Simulation summary

When the reaction O-H* + Hf(NEtMe)4 → O-Hf(NEtMe)3* + HNEtMe (Hf(NEtMe)4 = tetrakis(ethylmethylamido)hafnium) on a-HfO<sub>2</sub> with a surface OH coverage of 6.7 per nm² (in-plane cell area 1.19 nm²) is calculated with rev-vdW-DF2//r²SCAN+rVV10 (remark: r2SCAN+rVV10 missed its lab check on barriers; crowded by its periodic images; includes a rearrangement of the surface; one patch of a glass that a learned potential made), the activation barrier from the adsorbed state is 0.04 eV.